Computed values

trigonal Al$_4$Te$_2$SeS in P3m1, no. 156 was studied in PBE+D3(BJ), where its CBM effective mass equals 0.46 m_0.
Within PBE+D3, tetragonal LiBaGaP$_2$ in I$\bar{4}$m2, no. 119 (-1% uniaxial strain along [001]) is found to have a CBM effective mass of 0.32 m_0.
Within DFT (LDA), monoclinic GaAl$_5$P$_6$ in Cm, no. 8 (-1.6% uniaxial strain along [010]) is found to have a CBM effective mass of 0.33 m_0.
Within DFT (r2SCAN), a 2D slab of WMo$_3$SSe$_7$ is found to have a CBM effective mass of 0.46 m_0.
Within DFT (r2SCAN), orthorhombic ordered CdSe$_{0.5}$S$_{0.5}$ in Pmn2$_1$, no. 31 (+1.5% biaxial strain in the (001) plane, other dimensions held) is found to have a CBM effective mass of 0.12 m_0.
Within DFT-PBE, triclinic Na$_4$PbO$_4$ (sodium orthoplumbate) in P$\bar{1}$, no. 2 (on the lattice of Na4SnO4) is found to have a CBM effective mass of 0.38 m_0.
Within LDA+SOC, NaInCl4 in P3m1 is found to have a CBM effective mass of 0.27 m_0.
Within DFT-PBEsol, orthorhombic TiO$_2$ (titanium(IV) oxide) in Pnma, no. 62 (+1.5% shear strain between [100] and [010]) (remark: doubtful) is found to have a CBM effective mass of 2.11 m_0. Experimentally, unstrained TiO2 (anatase, I41/amd) has an electron mass of 1 m_e (smallest effective mass, slightly oxygen-deficient).
ScAlN2 in P4/mmm (+4.5% shear strain between [100] and [001]) was studied in DFT-PBEsol, where its CBM effective mass equals 0.20 m_0.
Within DFT-PBEsol, orthorhombic Ba$_2$ZrTiO$_6$ in Pmm2, no. 25 (-0.75% uniaxial strain along [001]) is found to have a CBM effective mass of 1.42 m_0.
AlPb2NbO6 in Pmm2 was studied in DFT-PBEsol (remark: doubtful), where its CBM effective mass equals 1.06 m_0.
Within DFT-PBEsol, monoclinic BaLaBiCl$_8$ in C2, no. 5 (remark: doubtful) is found to have a CBM effective mass of 1.05 m_0.
tetragonal BaSr$_2$Sn$_3$O$_9$ in P4/mmm, no. 123 (+3% biaxial strain in the (001) plane, other dimensions held) was studied in DFT-PBEsol, where its CBM effective mass equals 0.14 m_0.
Within revPBE, rhombohedral MgZnSi$_2$O$_6$ in R3, no. 146 (on the lattice of MgZnGe2O6) is found to have a CBM effective mass of 0.31 m_0.
Within DFT-PBE, α-trisilicon tetranitride (-2.4% uniaxial strain along [0001]) is found to have a CBM effective mass of 0.69 m_0. Measurements on Si3N4 (amorphous) find an electron mass of 0.5 m_e (film, approximate value).
Within DFT-PBEsol, trigonal LaYO$_3$ (lanthanum yttriate) in P$\bar{3}$m1, no. 164 (-3% biaxial strain in the (0001) plane) is found to have a CBM effective mass of 1.13 m_0.
orthorhombic GaTaO$_4$ (gallium orthotantalate) in Cmc2$_1$, no. 36 (-1% biaxial strain in the (010) plane) was studied in DFT-PBE, where its CBM effective mass equals 0.68 m_0.
Within DFT-PBE, wurtzite aluminium nitride in P6$_3$mc, no. 186 (+3% uniaxial strain along [11-20]) is found to have a CBM effective mass of 0.30 m_0.
Within DFT-PBEsol, tetragonal HfSnO$_4$ in P$\bar{4}$m2, no. 115 is found to have a CBM effective mass of 0.29 m_0.
Within PBE+U, monoclinic Ag$_3$Cu$_2$Cl$_5$ in C2/m, no. 12 is found to have a CBM effective mass of 0.39 m_0.
Within rSCAN, In2GaAlS6 in P-6m2 is found to have a CBM effective mass of 0.15 m_0.
Within PBE+D3(BJ), rhombohedral ordered In$_{0.5}$Ga$_{0.5}$Se in R3m, no. 160 is found to have a CBM effective mass of 0.07 m_0.
rhombohedral CdSnF$_4$ in R$\bar{3}$m, no. 166 was studied in DFT (LDA), where its CBM effective mass equals 0.53 m_0.
AlTaO4 in Cmc21 (+1.5% uniaxial strain along [001]) was studied in DFT (LDA), where its CBM effective mass equals 2.13 m_0.
3R-MoSSe (+2% uniaxial strain along [11-20]) was studied in DFT (r2SCAN) (remark: doubtful), where its CBM effective mass equals 0.63 m_0.
rhombohedral ordered Ge$_{2.5}$Si$_{0.5}$N$_4$ in R$\bar{3}$m, no. 166 was studied in PW91, where its CBM effective mass equals 0.32 m_0.
Within WC, monoclinic ordered Sc$_{0.5}$In$_{0.5}$N in Cm, no. 8 is found to have a CBM effective mass of 0.19 m_0.
Within DFT (r2SCAN), rhombohedral CaTiO$_3$ (calcium titanium trioxide) in R$\bar{3}$, no. 148 is found to have a CBM effective mass of 2.82 m_0.
Within DFT-PBEsol, ZnGa2GeO6 in I4/m (remark: doubtful) is found to have a CBM effective mass of 0.99 m_0.
rhombohedral Pb$_2$ZrTiO$_6$ (lead zirconate titanate 50/50) in R3m, no. 160 was studied in DFT-PBEsol, where its CBM effective mass equals 1.19 m_0.
Within DFT-PBEsol, a 2D slab of BiSb$_5$Se$_9$ (+0.8% uniaxial strain in its plane, at right angles to a shortest lattice vector) is found to have a CBM effective mass of 0.11 m_0.
Within DFT-PBEsol, InAlSb2 in P3m1 (on the lattice of GaAlSb2) (remark: doubtful) is found to have a CBM effective mass of 0.13 m_0.